Computed values

1. AlN, P on the N site (P$_{\mathrm{N}}$), charge +1, spin 1/2, about C3v symmetry, nucleus: N with 4 Al at 1.88 to 1.91 Å, 3.15 Å from the atom with the most spin, mean of 3 alike: r2SCAN on HSE06 geometries e²Qq/h (¹⁴N) 0.20 MHz, net spin within the atom's Voronoi cell 0.048 electrons
2. Si$_2$N$_2$O [Cmc2$_1$], H-vacancy pair (H$_{\mathrm{i}}$–V$_{\mathrm{O}}$), charge -2, spin 1/2, about C1 symmetry, nucleus: N with 3 Si at 1.68 to 1.89 Å, 1.89 Å from the atom with the most spin: r2SCAN on HSE06 geometries e²Qq/h (¹⁴N) -1.93 MHz, net spin within the atom's Voronoi cell 0.050 electrons
3. GaN, vacancy-Al pair (V$_{\mathrm{Ga}}$–Al$_{\mathrm{Ga}}$), charge 0, spin 3/2, about Cs symmetry, nucleus: N with 1 Al at 1.87 Å and 2 Ga at 1.92 Å, 3.51 Å from the atom with the most spin: r2SCAN on HSE06 geometries e²Qq/h (¹⁴N) 2.69 MHz, net spin within the atom's Voronoi cell 0.591 electrons
4. beta-Si$_3$N$_4$, native Si interstitial (Si$_{\mathrm{i}}$), charge -3, spin 1/2, about C3h symmetry, nucleus: N with 3 Si at 1.74 to 1.76 Å, 3.77 Å from the atom with the most spin, mean of 6 alike: r2SCAN on HSE06 geometries e²Qq/h (¹⁴N) -2.39 MHz, net spin within the atom's Voronoi cell 0.009 electrons
5. zinc blende BN, C on the B site (C$_{\mathrm{B}}$), charge 0, spin 1/2, about C3v symmetry, nucleus: N with 4 B at 1.55 to 1.56 Å, 3.75 Å from the atom with the most spin, mean of 3 alike: r2SCAN on HSE06 geometries (remark: this charge is never the stable one) e²Qq/h (¹⁴N) 0.06 MHz, net spin within the atom's Voronoi cell 0.006 electrons